DFT results

At the hybrid DFT (HSE06) level, Zn,W-codoped polar orthorhombic ZrO2 (Pca2₁) with 6.25% Zn and 6.25% W on the cation sites (zero external stress, one Zr28Zn2W2O64 SQS supercell, one domain, index 1 for the long axis and 3 for the polar axis, pointing along P relative to fluorite) (remark: not checked against measurements) shows a piezoelectric charge coefficient (d33) of -2.3 pm/V, a piezoelectric charge coefficient (d31) of -11.5 pm/V, a piezoelectric charge coefficient (d32) of -2.9 pm/V, a piezoelectric charge coefficient (d15) of -7.6 pm/V, a piezoelectric charge coefficient (d24) of 7.3 pm/V and a thin-film piezoelectric coefficient d33,f along c, substrate-clamped of -5.10 pm/V.
According to DFT (LDA), polar orthorhombic (Pca21) ZrO2 with Si on 3.12% of the cation sites and Ce on 3.12% of the cation sites (stress-free, one quasi-random Zr30SiCeO64 cell, single domain, axis 1 the long one and 3 along the polarization as counted from fluorite) (remark: not checked against measurements; uncertain, as one strain is very soft) has a piezoelectric charge coefficient (d33) of -3.9 pm/V, a piezoelectric charge coefficient (d31) of -1.0 pm/V, a piezoelectric charge coefficient (d32) of -3.1 pm/V, a piezoelectric charge coefficient (d15) of -2.3 pm/V and a piezoelectric charge coefficient (d24) of 11.5 pm/V.
At the DFT (PBEsol) level, polar orthorhombic (Pca21) HfO2 with Y on 3.12% of the cation sites and F on 1.56% of the anion sites (stress-free, one quasi-random Hf31YO63F cell, single domain, axis 1 the long one and 3 along the polarization as counted from fluorite) (remark: not checked against measurements) shows a piezoelectric charge coefficient (d33) of -2.0 pm/V, a piezoelectric charge coefficient (d31) of -2.6 pm/V, a piezoelectric charge coefficient (d32) of -1.9 pm/V, a piezoelectric charge coefficient (d15) of -2.5 pm/V, a piezoelectric charge coefficient (d24) of 7.4 pm/V and a thin-film piezoelectric coefficient d33,f along c, substrate-clamped of -3.41 pm/V.
At the DFT (r2SCAN) level, Ba,Ta-codoped polar orthorhombic HfO2 (Pca2₁) with 6.25% Ba and 12.5% Ta on the cation sites (zero external stress, one Hf26Ta4Ba2O64 SQS supercell, one domain, index 1 for the long axis and 3 for the polar axis, pointing along P relative to fluorite) (remark: not checked against measurements) shows a piezoelectric charge coefficient (d33) of -1.7 pm/V, a piezoelectric charge coefficient (d31) of -8.2 pm/V, a piezoelectric charge coefficient (d32) of -3.2 pm/V, a piezoelectric charge coefficient (d15) of -6.4 pm/V, a piezoelectric charge coefficient (d24) of 5.0 pm/V and a thin-film piezoelectric coefficient d33,f along c, substrate-clamped of -4.69 pm/V.
At the r2SCAN+rVV10 level, wurtzite GaN alloyed with Li and Zr at 8.33% and 16.7% of the cation sites, respectively (0 GPa, Ga36Zr8Li4N48 quasirandom supercell, single configuration, one polar domain) (remark: this method missed its lab check) shows a piezoelectric charge coefficient (d33) of 10.3 pm/V, a piezoelectric charge coefficient (d31) of -3.7 pm/V, a piezoelectric charge coefficient (d15) of -4.2 pm/V and a thin-film piezoelectric coefficient d33,f along c, substrate-clamped of 7.14 pm/V.
At the hybrid DFT (HSE06) level, polar orthorhombic (Pca21) Hf0.5Zr0.5O2 with Y on 6.25% of the cation sites and Cl on 3.12% of the anion sites (stress-free, one quasi-random Hf15Zr15Y2O62Cl2 cell, single domain, axis 1 the long one and 3 along the polarization as counted from fluorite) (remark: not checked against measurements) shows a piezoelectric charge coefficient (d33) of -2.4 pm/V, a piezoelectric charge coefficient (d31) of -5.0 pm/V, a piezoelectric charge coefficient (d32) of -2.4 pm/V, a piezoelectric charge coefficient (d15) of -4.4 pm/V, a piezoelectric charge coefficient (d24) of 5.4 pm/V and a thin-film piezoelectric coefficient d33,f along c, substrate-clamped of -4.29 pm/V.